| Formula | Method | Remark | Segregation energy from its most stable site in bulk Cu (negative if bound) [eV] |
|---|---|---|---|
| Mn diffusion along the Σ7(321)[-111] STGB in fcc Cu | r²SCAN | this method missed its lab check | -0.36 |